First-principles data

At the OFR2 level, Pt3Mg2Cu in P-3m1, no. 164 shows a density of states within about 0.2 eV of the Fermi level of 0.485 states/eV per atom.
At the PBEsol level, Ta2W2MoN5 in P3m1 (+2.4% uniaxial strain along [0001]) shows a density of states within about 0.2 eV of the Fermi level of 0.415 states/eV per atom, an energy relative to the unstrained cell of 10.75 meV/atom and a uniaxial stress, positive in tension of 14.51 GPa.
At the r²SCAN+SOC level, HfTiNbAu in P4mm, no. 99 shows a density of states within about 0.2 eV of the Fermi level of 0.984 states/eV per atom.
According to HSE06, TiCuAl2 in R3m has a density of states within about 0.2 eV of the Fermi level of 0.312 states/eV per atom.
According to optB86b-vdW, ordered Hf0.5Zr0.5SeTe in Cm, no. 8 has a density of states within about 0.2 eV of the Fermi level of 0.185 states/eV per atom.
At the HSE06 level, HfTi2WN4 in Pmm2, no. 25 shows a density of states within about 0.2 eV of the Fermi level of 0.279 states/eV per atom.
At the HISS level, CoPd2Ni in P4/mmm, no. 123 (remark: doubtful: it relaxed to a cell whose proportions differ from the given one's by over 8%) shows a density of states within about 0.2 eV of the Fermi level of 0.353 states/eV per atom, a spin polarisation near the Fermi level of -55.21 % and a largest spin moment on one atom of 2.135 μB.
According to r2SCAN, MgZrCu in P4/nmm, no. 129 (using the MgZrAg cell parameters) has a density of states within about 0.2 eV of the Fermi level of 0.415 states/eV per atom, a Drude plasma energy (mean over directions) of 4.236 eV, a Drude plasma energy (in the basal plane) of 4.461 eV, a Drude plasma energy (along c) of 3.744 eV, a resistivity times mean free path, ρλ (mean over directions) of 16.73 10⁻¹⁶ Ω m² and a resistivity times mean free path, ρλ (in the basal plane) of 15.49 10⁻¹⁶ Ω m².
At the HSE03 level, MoWAu8 in Cmmm shows a density of states within about 0.2 eV of the Fermi level of 0.403 states/eV per atom.
At the HSE12 level, Y4InAl in P-6m2 (on the lattice of Sc4InAl) shows a density of states within about 0.2 eV of the Fermi level of 0.846 states/eV per atom.
At the r²SCAN-L level, HfMoPt4 in Pmmm shows a density of states within about 0.2 eV of the Fermi level of 0.567 states/eV per atom.
At the HSE06 level, Nb2Mo2CN3 in Pm, no. 6 shows a density of states within about 0.2 eV of the Fermi level of 0.176 states/eV per atom.
At the r²SCAN+SOC level, HfNb2TaN4 in P3m1 shows a density of states within about 0.2 eV of the Fermi level of 0.193 states/eV per atom.
According to r2SCAN, TiTaGe in I4/mmm, no. 139 has a density of states within about 0.2 eV of the Fermi level of 0.498 states/eV per atom, a Drude plasma energy (mean over directions) of 4.043 eV, a Drude plasma energy (in the basal plane) of 4.169 eV, a Drude plasma energy (along c) of 3.777 eV, a resistivity times mean free path, ρλ (mean over directions) of 14.79 10⁻¹⁶ Ω m² and a resistivity times mean free path, ρλ (in the basal plane) of 14.57 10⁻¹⁶ Ω m².
According to PBEsol, SrMg4Sc in F-43m, no. 216 (+1.6% uniaxial strain parallel to [110]) has a density of states within about 0.2 eV of the Fermi level of 0.883 states/eV per atom, an energy relative to the unstrained cell of 1.229 meV/atom and a uniaxial stress, positive in tension of 0.858 GPa.
At the MS-PBEl level, Sc3AsS2 in Immm shows a density of states within about 0.2 eV of the Fermi level of 0.443 states/eV per atom.
According to SOGGA11, WRu2Cu in Pmmm, no. 47 has a density of states within about 0.2 eV of the Fermi level of 0.589 states/eV per atom, a mean Fermi velocity of 3.452 10⁵ m/s, a Drude plasma energy (mean over directions) of 4.085 eV and a resistivity times mean free path, ρλ (mean over directions) of 13.66 10⁻¹⁶ Ω m².
According to revTPSS, HfPdNi2Ge2 in P4mm (+3% biaxial strain in the (001) plane) has a density of states within about 0.2 eV of the Fermi level of 0.919 states/eV per atom.
According to r2SCAN, Ca3Fe2O5 in Immm has a density of states within about 0.2 eV of the Fermi level of 0.257 states/eV per atom and a spin polarisation near the Fermi level of -76.44 %.
According to HISS+SOC, CaIrRuSn2 in I-4m2 has a density of states within about 0.2 eV of the Fermi level of 0.365 states/eV per atom.
According to r2SCAN, CaCu2Al in P63/mmc, no. 194 has a density of states within about 0.2 eV of the Fermi level of 0.414 states/eV per atom.
At the LDA level, VPd2Au in P4/mmm, no. 123 (-0.75% uniaxial strain parallel to [100]) shows a density of states within about 0.2 eV of the Fermi level of 0.866 states/eV per atom and a mean Fermi velocity of 4.214 10⁵ m/s.
According to r2SCAN, HgSb2 in I4122, no. 98 has a density of states within about 0.2 eV of the Fermi level of 0.223 states/eV per atom.
At the LDA level, NbAuLi in Cmme shows a density of states within about 0.2 eV of the Fermi level of 0.460 states/eV per atom.